## Mg$_{8}$NiZn$_{2}$ [#12]
r2SCAN results
remark: metallic, and in good metals electrons carry most of the heat
Pugh's ratio B/G: 1.78
P-wave velocity V$_{P}$: 5.38 km s⁻¹
transverse sound velocity: 3.05 km s⁻¹
average acoustic velocity: 3.39 km s⁻¹
θ$_{D}$: 378 K
κ$_{L}$,min: 0.90 W/(m K)